Simulation summary

| crystal | symmetry | system | functional | remark | result |
|---|---|---|---|---|---|
| quartz (silicon dioxide) | P3221, #154 | pair made of a substitutional arsenic impurity at the silicon site and a substitutional boron impurity at the silicon site (AsSi–BSi), charge 0, C1 symmetry, local vibrational mode: the 2nd highest of 3, in a phonon gap | DFT (r2SCAN) | its lab check passed, but had no case like this; the structure may be metastable in r2SCAN | change in harmonic wavenumber when the defect's boron-11 atom is replaced by boron-10 3.7 1/cm; harmonic isotopic shift on replacing ¹⁶O with ¹⁸O at a site 1.73 Å from the defect's B -35.4 1/cm |
| unsupported 6-cation-layer HfO2 (-111) slab cleaved from the monoclinic P21/c phase | - | bare, doped with 1 Si for Hf per 44 Å² cell, dopants in the middle layers | r²SCAN+rVV10 | not checked against measurements; the k-mesh can miss a band edge | ionisation energy on the higher-vacuum-level side 6.87 eV; ionisation energy on the lower-vacuum-level side 6.80 eV; electron affinity referenced to the higher of the slab's two vacuum levels 2.60 eV; electron affinity of the surface with the lower vacuum level 2.52 eV; calculated electronic band gap (counting any surface states) 4.27 eV |
| Al(N(CH3)2)(CH3)2 adsorbed on the aluminum-terminated (110) surface of γ-phase TiAl | - | - | optB88-vdW//rev-vdW-DF2 | the same calculation in rev-vdW-DF2 missed its lab check on binding energies; some starts fell apart, so it may be short-lived | ΔG_ads (harmonic approximation, 200 °C, 10 Pa) -0.21 eV; ΔG_ads (harmonic approximation, 300 °C, 10 Pa) 0.10 eV; ΔG_ads (harmonic approximation, 400 °C, 10 Pa) 0.40 eV |
| aqueous [WO2(C6H4NO2)(OH)(H2O)] | - | distorted octahedral, singlet, ligand bound by 1 carboxyl O and 1 ring N; ligand, in any protonation state: picolinate | B3LYP-D4/C-PCM with no outer waters | - | W–O_carboxyl bond distance 2.045 Å; W–N(ring) distance 2.323 Å; shortest bond length from W to oxo 1.729 Å; longest bond length from W to oxo 1.741 Å; bond length R(W–OH) 1.911 Å; W–OH2 bond length 2.364 Å |
| O_i in low-density a-InGaZnO4 (ρ = 5.53 g/cm³) | - | at a site where it rests at charge 0 as a peroxide ion, with O bonded to Zn at 1.89 Å, In at 2.10 Å, and O bonded to Ga at 1.88 Å, Zn at 2.13 Å | HISS | a learned potential made the glass; not checked against measurements, and a related check on crystals missed; a single hole may be bound too weakly; one site in one model; includes a lasting rearrangement of the glass | (0/-1) CTL below the CBM 0.84 eV; (-1/-2) CTL below the CBM 1.67 eV; (0/-1) CTL above the VBM 2.46 eV; (-1/-2) CTL above the VBM 1.63 eV |
| gas-phase dissociative ionization e⁻ + Mg(tBu)Cl → Mg(tBu)⁺ + Cl + 2 e⁻ | - | - | r²SCAN-D4//ωB97X-D3(BJ) | not checked against measurements | thermochemical onset at 0 K 11.01 eV |
| surface reaction C2H5(ads) + O(ads) → C2H4(ads) + OH(ads) on Ru(10-15) | - | - | harmonic transition-state theory on optB88-vdW//rev-vdW-DF2 | the same calculation in rev-vdW-DF2 missed its lab check on barriers | log₁₀(k1/s⁻¹), forward step, per site with θ = 1 for each adsorbed reactant, T = 200 °C -0.5; log₁₀(k1/s⁻¹), forward step, per site with θ = 1 for each adsorbed reactant, T = 300 °C 1.9; log₁₀(k1/s⁻¹), forward step, per site with θ = 1 for each adsorbed reactant, T = 400 °C 3.6; log10 of the reverse rate constant in s⁻¹ at 300 °C, per site at unit coverages 0.4 |
| elementary step SiH3F* + * → SiH2F* + H* on Mo3Si(110) with Si termination | - | - | optB88-vdW//rev-vdW-DF2 | not checked against measurements | ΔE of reaction with adsorbates at infinite separation 0.35 eV |
| reaction Ir(EtCp)(chd)* + O* → Ir(cyclo[CH2CHCHCHCHCH])(EtCp)* + OH* on Ir(211) | - | chd: 1,3-cyclohexadiene | RPBE//rev-vdW-DF2 | this method puts whole depositions too far uphill | ΔE of reaction with adsorbates at infinite separation -0.96 eV |
| the gas-phase reaction GeF4(NCMe) → GeF4 + MeCN | - | NCMe: acetonitrile | r²SCAN-D4//PBE0-D3(BJ) | not checked against measurements | enthalpy of bond dissociation at 298 K 31.2 kJ/mol |
| hydroxylated α-Al2O3(0001), with 15.3 bridging OH per nm² | - | reaction O-H* + AlMe2(OiPr) → O-AlMe2* + iPrOH (first ligand exchange), 1.37 nm² cell | transition-state theory on HSE06-D3(BJ)//r²SCAN+rVV10 | r2SCAN+rVV10 missed its lab check on barriers; the products lie above the transition state | log10(k/s⁻¹) from the adsorbed state at 100 °C 5.4; log10(k/s⁻¹) from the adsorbed state at 200 °C 6.9; log10(k/s⁻¹) from the adsorbed state at 300 °C 7.9; log10(k/s⁻¹) from the adsorbed state at 400 °C 8.6 |
| amorphous SiOCN with 11% H (modelled as Si40O40N18C10H14) | - | reaction Si-C + H2O → Si-OH + H-C of one molecule with one Si-C bond, at one 1.88 Å bond picked as typical, with the attacked Si bonded to 2 O, 1 N and 1 C, and the leaving C to 4 Si at angles of 105°, 111° and 122° to the bond | PBE0-D3(BJ) on r²SCAN+rVV10 geometries | not checked against measurements; the glass is a bond-switching model | pre-reactive complex energy relative to the separated reactants (free molecule and empty glass) -0.34 eV |
| gas-phase abstraction Ru(EtCp)2 + CH3 → Ru(cyclo[C(CH2CH2)CHCHCHCH])(EtCp) + CH4 | - | - | ωB97X-D3(BJ) | - | entropy change of the reaction at 298 K and 1 bar 1.9 J/(mol K); reaction zero-point energy change ΔE_ZPE 0.1 kJ/mol |
| polar Pca2₁ phase of HfO2 with 9.38 cat.% Ni and compensating vacancies on 4.69% of O sites | - | no applied stress, one quasirandom Hf29Ni3O61 supercell, single-domain homogeneous reversal by way of the T phase (P4_2/nmc) | r²SCAN+rVV10 | an electronic state is unsure | volume per cation site at the transition state 32.76 Å³; calculated electronic band gap (at the transition state) 1.40 eV |
| amorphous HfO2 film surface with an areal OH density of 6.7/nm² | - | tricarbonyl(trimethylenemethane)ruthenium adsorbed on a full inhibitor layer of aniline (bound by aniline + OH* → C6H6N* + H2O; 4.2 per nm²), in-plane cell area 1.19 nm², pressure of the gas 10 Pa | transition-state theory on HSE06-D3(BJ)//r²SCAN+rVV10 | not checked against measurements; one patch of a glass that a learned potential made; with estimated vibrations | log10 θ_mol,eq (fractional, non-reactive) at 250 °C -9.3 |
| ligand redistribution SiH2Cl2(g) + Zn(C2H5)2(g) → SiHCl2CH2CH3(g) + ZnH(C2H5)(g) | - | - | ωB97M-V//ωB97X-D3(BJ) | - | Eckart tunneling correction factor for the highest transition state at 100 °C 1; Eckart tunneling correction factor for the highest transition state at 200 °C 1; Eckart tunneling correction factor for the highest transition state at 300 °C 1; Eckart tunneling correction factor for the highest transition state at 400 °C 1 |
| overall ALD reaction Mo(CH2CHCH2)4(g) + 6 N2H4(g) → Mo(s) + 12 HCN(g) + 16 H2(g) | - | - | RPBE//rev-vdW-DF2 | this method missed its lab check, putting depositions too far uphill | electronic energy change of the reaction, ΔE 10.82 eV; free energy change of the reaction at 200 °C, 1 bar of each gas -7.51 eV; free energy change of the reaction at 300 °C, 1 bar of each gas -10.46 eV; free energy change of the reaction at 400 °C, 1 bar of each gas -13.45 eV |
| YSi | Cmcm | Y on Si's site paired with one Si vacancy | PBEsol + transition-state theory with r²SCAN vibrations | the same calculation in r2SCAN missed its lab check on diffusion in compounds | base-10 logarithm of the c-axis defect diffusivity in cm²/s at 300 °C -21.8 |
| SiMe3(OEt) adsorbed on Si(100)-(2×1), with one OH and one H on each dimer, and every OH on the same side of the row | - | coverage 0.85 per nm², intact | ωB97M-V//r²SCAN+rVV10 | not checked against measurements | ΔE_ads (negative means binding) -0.75 eV |
| the aqueous cleavage of the Si-N bond of Si(NH2)2(OH)-NHSiH3 (a cluster model of silicon nitride) by OH⁻ | - | 1 further explicit water, etchant at 1 mol/L, associative path | r²SCAN-D4/SMD//B3LYP-D4 | this method missed its lab check; with so few waters the separated reactants lie too high, so the etchant seems too reactive; ωB97M-V's Si-N barriers are far below those from measured etch rates | Gibbs free energy barrier at 25 °C (largest rise from the reactants or any preceding minimum) 53.5 kJ/mol; lg(k/s⁻¹) per bond from Eyring theory at 25 °C and c(etchant) = 1 mol/L 3.4 |
| amorphous Si3N4 surface with 4.3 NH2 nm⁻² and 4.3 NH nm⁻² | - | reaction [C4H10N]H* + HfCp(NMe2)3 → [C4H10N]Hf(C5H5)(NMe2)2* + HNMe2 (HfCp(NMe2)3 = (cyclopentadienyl)tris(dimethylamido)hafnium) at a full inhibitor layer of butylamine (bound by BuNH2 → C4H11N*; 1.7 per nm²), in-plane cell area 1.16 nm², pressure of the gas 10 Pa | transition-state theory on rev-vdW-DF2//r²SCAN+rVV10 | not checked against measurements; a product has no bond to the surface, and might desorb; an unconfirmed saddle; its edge-sharing tetrahedra may be unusually reactive; one patch of a glass that a learned potential made; other bonds change too; the slab has a lower form; with estimated vibrations | log10 of the reverse rate constant in s⁻¹ at 250 °C 10.1 |
| reaction Ti(N(CH3)2)2(NH2)(Cp)* + H* → Ti(N(CH3)2)(NH2)(Cp)* + HN(CH3)2* on N/Ti-terminated TiN(100) | - | - | harmonic transition-state theory on optB88-vdW//rev-vdW-DF2 | the same calculation in rev-vdW-DF2 missed its lab check on barriers | log₁₀(k1/s⁻¹), forward step, per site with θ = 1 for each adsorbed reactant, T = 200 °C 0.7; log₁₀(k1/s⁻¹), forward step, per site with θ = 1 for each adsorbed reactant, T = 300 °C 2.9; log₁₀(k1/s⁻¹), forward step, per site with θ = 1 for each adsorbed reactant, T = 400 °C 4.5; log10 of the reverse rate constant in s⁻¹ at 300 °C, per site at unit coverages -6.0 |
| 4H-silicon carbide | - | substitutional sodium impurity at the silicon site (NaSi), 4H structure, k site of the Si sublattice, charge state 0, 2S = 3, directional average | PBEsol (partly with r²SCAN force constants) + T-matrix and Boltzmann transport | the same calculation in r2SCAN missed its lab check; leaves out scattering by the defect's spin or reorientation; the change in the bonds probably reaches beyond the atoms calculated; rough, as it's largely extrapolated to long waves; from a small supercell, whose images affect the defect strongly | phononic thermal conductivity at 300 K with 1 × 10²¹ defects per cubic centimetre 62.1 W/m·K |
| gas-phase reaction WBr4 + SiH4 → WHBr3 + SiH3Br | - | - | transition-state theory on CCSD(T)//PBE0-D3(BJ) | not checked against measurements; oxidative addition wasn't searched | decadic logarithm of the rate per molecule (s⁻¹) at T = 200 °C with 100 Pa of the co-reactant -5.8; decadic logarithm of the rate per molecule (s⁻¹) at T = 300 °C with 100 Pa of the co-reactant -4.2; decadic logarithm of the rate per molecule (s⁻¹) at T = 400 °C with 100 Pa of the co-reactant -3.0 |